Computed values

At the r²SCAN+rVV10 with HSE06 band edges level, TaN (110)/1L PdSe₂ (remark: the sheet didn't stay whole; this method failed a lab check: a barrier's change between two contacts, against spectra) shows a Φ_Bn of 1.411 eV and a Φ_Bp of 0.834 eV. At the HSE06 level, Bi-doped type-A CoSi₂/Si(111) interface (Bi on Si site) (impurity sheet density 1.95×10¹⁴ cm⁻²) (remark: the contact is strongly strained; an idealized interface; the same calculation in r2SCAN failed its lab check) shows a relative energy E_rel on an interior Si lattice site (main interface site taken as zero) of 0.56 eV, a substitutional impurity energy in the third atomic plane of silicon, referenced to the principal interface site of 0.24 eV, an energy for Si-site substitution in the second atomic layer of Si with respect to the main interfacial site of 0.10 eV, a relative energy E_rel on a lattice site in the 1st atomic plane of Si (main interface site taken as zero) of 0.00 eV and an energy at the Si site in bulk CoSi₂ relative to the main interface site of 1.42 eV. According to r²SCAN+rVV10, Nb (110)/CeO₂ (111) (fluorite type) has an interface distance d_int of 1.40 Å. At the r2SCAN level, VRh₃/AlN (0001̄) shows a specific interface energy γ_i of 2.37 J/m2. At the r²SCAN+rVV10 level, RhTe₂/1L GaTe shows an unrelaxed work of adhesion of 0.285 J/m2, a vertical distance between the monolayer and the surface of 3.469 Å, a WF of the contact of 5.188 eV and a change in vacuum level upon adsorption of the 2D material of -0.658 eV. According to r²SCAN+rVV10, a V₃Sn (100) (Pm3̄n)/Zr (101̄0) (P6₃/mmc) junction has an ideal work of separation of 3.93 J/m2, a minimum distance across the interface d_min of 2.59 Å and a work function difference (film minus the substrate) of -0.14 eV. At the a dielectric-dependent hybrid+SOC level, the BaₓSr₁₋ₓZrO₃ (x = 0.5)/BiLuO₃ heterojunction, strained to Ba₀.₅Sr₀.₅ZrO₃ (001) shows a valence-band edge of the first layer above that of the second layer of -1.121 eV, a calculated bandgap of the first layer of 5.496 eV and a calculated bandgap of the second layer of 3.557 eV. According to r²SCAN+rVV10, a FeSn (0001) (P6/mmm)/LaPt₂ (111) (Fd3̄m) junction has an ideal work of separation of 3.40 J/m2, a minimum distance across the interface d_min of 2.66 Å and a work function difference (film minus the substrate) of 0.72 eV. At the r²SCAN+rVV10 level, a Nb₂O₅ (100) (C2/c)/MoO₂ (101) (P4₂/mnm) junction (remark: it rests on a soft mode; this method missed its lab check) shows a film's out-of-plane static permittivity of 39.5. According to r²SCAN+rVV10, a HoTe (100) (Fm3̄m)/Sr₃Ti₂O₇ (001) (I4/mmm) junction has a minimum distance across the interface d_min of 2.01 Å and a dipole-induced potential shift at the interface of 1.98 eV. At the dielectric-dependent PBE0 level, amorphous Sr₀.₇Ti₀.₃O₁.₃ on a 3C-SiC substrate (remark: a learned potential made the glass; this method failed its lab check) shows a calculated energy gap of the insulator of 5.456 eV. According to r2SCAN, Ge in place of Si at the interface of NiSi2(111) on Si(111), type A (0.49×10¹⁴ per cm²) (remark: an idealized interface; this method failed its lab check) has an impurity energy at the interface relative to the Si interior of -0.01 eV, a segregation energy from bulk NiSi₂ of -0.47 eV and an electron Schottky barrier height shift, doped minus undoped of 0.00 eV. At the r²SCAN+rVV10 with HSE06 band edges level, Au (111)/BaO-terminated BaSnO₃ (001) (cubic perovskite type) shows a Φ_Bn of 1.06 eV. According to r2SCAN, amorphous B₀.₆Sm₀.₄O₁.₅ on a 1L WSe₂ substrate (remark: a learned potential made the glass; this method failed its lab check) has a gate insulator density ρ_ins of 4.442 g/cm³ and an ε_inf (insulator) of 2.885. According to r²SCAN+rVV10, I4/mcm Zr2Ni(110) on P212121 GeF2(101) (remark: this method failed a lab check: work of separation) has an ideal work of separation of 3.53 J/m2. According to HSE06+SOC, InAs0.625P0.375/In0.25Al0.75As0.625P0.375 on InP(001) has a conduction-band edge of the second layer above that of the first layer of 0.639 eV, a valence-band edge of the first layer above that of the second layer of 0.310 eV, a calculated bandgap of the first layer of 0.697 eV and a calculated bandgap of the second layer of 1.646 eV. According to r2SCAN, amorphous Y₀.₇Ga₀.₃O₀.₉₁N₀.₃₉ on a 4H-SiC substrate (remark: a learned potential made the glass) has a gate insulator density ρ_ins of 5.043 g/cm³ and an ε_inf (insulator) of 4.396. At the r²SCAN+rVV10 level, Cd(0001) on VC(110) (rock salt structure) shows an interface distance d_int of 2.32 Å. At the r2SCAN level, amorphous HfO₂ covered by crystalline Zn (remark: a learned potential made the glass; this method failed its lab check) shows an effective work function of 3.935 eV. At the r²SCAN+rVV10 level, a V₂O₅ (001) (P2₁/m)/CrI₃ (0001) (R3̄) junction shows an ideal work of separation of 0.20 J/m2, a minimum distance across the interface d_min of 3.22 Å and a dipole-induced potential shift at the interface of 1.31 eV. According to r2SCAN, palladium in nickel at 550 K has a GB segregation free energy of -0.398 eV, an E_seg at the most stable site of -0.669 eV and a misfit volume ΔV of 5.121 Å3. According to r²SCAN with HSE06 band edges, Sc/In₂AsP (110) (remark: this method failed a lab check: a barrier's change between two contacts on one III–V crystal; this method failed a lab check: a barrier's change between two nitrides or other such compounds on Si or Ge) has a Φ_Bn of -0.08 eV and a Φ_Bp of 0.83 eV. At the r2SCAN level, amorphous Al₂O₃ covered by largely disordered CuSr (remark: a learned potential made the glass) shows a vacuum work function of the separated metal slab of 2.615 eV and an unrelaxed W_sep of 2.714 J/m2. According to r²SCAN+rVV10 with HSE06 band edges, PtF₄ (100) (Fdd2) grown on Li₂O (111) (Fm3̄m) has a valence-band edge of the film above that of the substrate of -1.00 eV and a conduction-band edge of the film above that of the substrate of -4.37 eV. According to r²SCAN+rVV10 with HSE06 band edges, CdSe (101̄0) (P6₃mc) grown on SnO₂ (110) (P4₂/mnm) has a valence-band edge of the film above that of the substrate of 2.02 eV and a conduction-band edge of the film above that of the substrate of 0.62 eV. According to r²SCAN with HSE06 band edges, Nb₄N₅/GaN (101̄0) (remark: this method failed its lab check) has a Φ_Bn of 0.66 eV and a Φ_Bp of 2.49 eV. According to r²SCAN+rVV10 with HSE06 band edges, PbTiO₃ (100) (P4mm) grown on Pr₂O₂Se (011̄1) (P3̄m1) (remark: 4f levels left out) has a valence-band edge of the film above that of the substrate of -0.73 eV and a conduction-band edge of the film above that of the substrate of -0.87 eV. At the r²SCAN+rVV10 level, a PrH₂ (111) (Fm3̄m)/Ag₃AsS₃ (112̄0) (R3c) junction (remark: this method failed a lab check: work of separation) shows an ideal work of separation of 1.70 J/m2. At the r²SCAN+rVV10 level, a ScAlO₃ (100) (Pnma)/HfO₂ (110) (Pca2₁) junction shows an ideal work of separation of 2.44 J/m2, a minimum distance across the interface d_min of 2.00 Å and a dipole-induced potential shift at the interface of -0.09 eV. At the r²SCAN with hybrid band edges level, amorphous Al₀.₈Si₀.₂O₀.₉₇N₀.₄₂ on a 4H-SiC substrate (remark: a learned potential made the glass) shows a hole barrier height of 1.518 eV. At the r²SCAN+rVV10 level, Co (0001)/Ta-terminated TaN (101̄1) (tungsten carbide structure) (remark: this method failed its lab check) shows an ideal work of separation of 4.49 J/m2, a work of adhesion (limited to the metal's work of cohesion) of 4.49 J/m2 and a Young contact angle θ_Y of 40 deg. At the r²SCAN+rVV10 level, CuPd (110)/YVO₄ (110) (zircon type) shows an interface distance d_int of 1.92 Å.